Calculated properties

monoclinic BaIrSn (#12); r2SCAN; elastic stiffness C11 54.5 GPa; elastic stiffness C12 42.5 GPa; elastic stiffness C13 16.6 GPa; elastic stiffness C22 90.4 GPa; elastic stiffness C23 22.8 GPa; elastic stiffness C33 68.7 GPa
orthorhombic Ba$_2$SnZn$_3$ (#69); r2SCAN; elastic stiffness C11 65.9 GPa; elastic stiffness C12 26.5 GPa; elastic stiffness C13 20.8 GPa; elastic stiffness C22 45.9 GPa; elastic stiffness C23 22.6 GPa; elastic stiffness C33 69.4 GPa
tetragonal AsFeO$_6$V (#102); r²SCAN+U; elastic stiffness C11 321 GPa; elastic stiffness C12 191 GPa; elastic stiffness C13 173 GPa; elastic stiffness C33 453 GPa; elastic stiffness C44 132 GPa; elastic stiffness C66 230 GPa
triclinic C$_{10}$H$_{20}$MgO$_{12}$ (#2); r²SCAN+rVV10; elastic stiffness C11 41.8 GPa; elastic stiffness C12 26.4 GPa; elastic stiffness C13 28.4 GPa; elastic stiffness C22 37.9 GPa; elastic stiffness C23 23.8 GPa; elastic stiffness C33 35.3 GPa